Formula & Symmetry & Functional & Formation energy [eV/atom] \\
\hline
tetragonal TaRuRhAl & #99 & PET-OMat-S (machine-learned potential) & -0.67 \\